Q: What does HSE06 hybrid DFT give for Sc3InSe3S3 [R3] (1 + 1 superlattice)?
A: The D_calc is 4.212 g/cm^3, the mean distance to the closest neighbouring atom is 2.617 Å, the cell parameter a is 6.635 Å, the c is 18.08 Å, the average distance from S to its 4 nearest neighbors is 2.612 Å and the average distance from Se to its 4 nearest neighbors is 2.707 Å.

Task: estimate the r2SCAN meta-GGA result for SnGeSe4 [I-4] (1 + 1 superlattice).
Answer: D_calc 4.630 g/cm^3, mean distance to the closest neighbouring atom 2.397 Å, cell parameter a 6.044 Å, c 9.959 Å, average distance from Ge to its 4 nearest neighbors 2.366 Å and average distance from Sn to its 4 nearest neighbors 2.557 Å

Q: What does HSE06 hybrid DFT give for Cs2Pb2AsP [R3m] (2 + 2 superlattice)?
A: The D_calc is 5.884 g/cm^3, the mean distance to the closest neighbouring atom is 3.020 Å, the cell parameter a is 4.310 Å, the c is 82.75 Å, the average distance from As to its 3 nearest neighbors is 2.825 Å and the average distance from P to its 3 nearest neighbors is 2.782 Å.

Task: estimate the HSE06 hybrid DFT result for Na2SrSeS [P-3m1] (2 + 2 superlattice).
Answer: D_calc 3.101 g/cm^3, mean distance to the closest neighbouring atom 2.873 Å, cell parameter a 4.526 Å, c 14.77 Å, average distance from Se to its 7 nearest neighbors 2.994 Å and average distance from S to its 7 nearest neighbors 2.929 Å

Task: estimate the DFT (PBEsol) result for LaYCo2Bi4 [P4/nmm] (2 + 2 superlattice).
Answer: D_calc 10.20 g/cm^3, mean distance to the closest neighbouring atom 2.891 Å, cell parameter a 4.494 Å, c 19.05 Å, average distance from La to its 13 nearest neighbors 3.351 Å and average distance from Y to its 13 nearest neighbors 3.244 Å

Task: estimate the r2SCAN meta-GGA result for BaCaSi4 [P6/mmm] (2 + 2 superlattice).
Answer: D_calc 3.542 g/cm^3, mean distance to the closest neighbouring atom 2.676 Å, cell parameter a 4.079 Å, c 18.85 Å, average distance from Ba to its 12 nearest neighbors 3.480 Å and average distance from Ca to its 12 nearest neighbors 3.190 Å

Q: What does DFT (PBEsol) give for Ni6CuAu [P2/c] (2 + 2 superlattice)?
A: The D_calc is 11.18 g/cm^3, the mean distance to the closest neighbouring atom is 2.456 Å, the cell parameter a is 4.375 Å, the b lattice parameter is 5.071 Å, the c is 8.337 Å and the angle β between the conventional lattice vectors a and c is 100.4 °.

Q: What does r2SCAN meta-GGA give for Ge2AsP [Aem2] (2 + 2 superlattice)?
A: The D_calc is 5.451 g/cm^3, the mean distance to the closest neighbouring atom is 2.437 Å, the cell parameter a is 10.14 Å, the b lattice parameter is 5.164 Å, the c is 5.844 Å and the average distance from P to its 5 nearest neighbors is 2.537 Å.